DFT results

formula	space group	case	method	remark	result
a-InGaZnO$_4$ (low density, 4.75 g/cc)	-	O atom (neighbours Ga at 1.90 Å (which has 4 O), Zn at 2.00 Å (4 O), In at 2.21 Å (5 O), In at 2.51 Å (5 O); 2.5 Å from the defect) at interstitial H (charge -1; as H on metal; nearest metals Ga at 1.6 Å, Ga at 2.0 Å, Ga at 2.8 Å, Zn at 3.3 Å and In at 3.4 Å)	r²SCAN ΔSCF	not checked against measurements; a learned potential made the glass; usually not the lowest form at this charge; without the cell's charged background, about 0.2 eV higher per unit of positive charge	O 1s chemical shift in binding energy, referenced to the average of all O sites in the defect-free film -0.10 eV
dissociation of adsorbed HCO into adsorbed CO and H on Ru(10-11)	-	-	harmonic transition-state theory on optB88-vdW//rev-vdW-DF2	the same calculation in rev-vdW-DF2 missed its lab check on barriers	base-10 logarithm of the forward reaction rate constant in s⁻¹ at 200 °C 8.3; base-10 logarithm of the forward reaction rate constant in s⁻¹ at 300 °C 9.2; base-10 logarithm of the forward reaction rate constant in s⁻¹ at 400 °C 9.9; log10 of the reverse rate constant in s⁻¹ at 300 °C, per site at unit coverages 2.1
Cu	Fm-3m	free-standing 3.93 nm thick (100) film, 22 atomic layers, 300 K, current along [011], by projection on atomic spheres	r2SCAN	-	proportion of conductance from surface states in the ballistic limit (weight within 5 Å of the surface exceeding 75%) 2 %
RhF* → Rh* + F* on the Si-terminated (011) facet of RhSi (MnP structure type, axes b < a < c)	-	-	RPBE//rev-vdW-DF2	a bond is so stretched that an adsorbate may be little more than its pieces	E$_{TS}$ − E$_{IS}$, with the adsorbed reactant as initial state 0.26 eV